Simulation summary

r2SCAN ΔSCF gives N on O's site next to interstitial H in alpha-SnO [P4/nmm] (charge 0, atom: Sn with 1 N at 2.18 Å and 3 O at 2.18 to 2.28 Å, 2.2 Å from the defect) (remark: such values missed their lab check, which had only other elements) a Sn 3d binding energy shift with respect to the pristine bulk of -0.26 eV, an initial-state component of the tin 3d XPS chemical shift, referenced to the defect-free host of -0.19 eV and a final-state contribution to the Sn 3d core-level shift relative to the perfect crystal of -0.07 eV.